formula	space group	method	theoretical band gap with spin-orbit coupling [eV]
Mg₂Zn₃SeS₄	I4̄m2	derived from HSE06 and from r2SCAN's bands fitted to HSE06's (with spin-orbit coupling)	3.47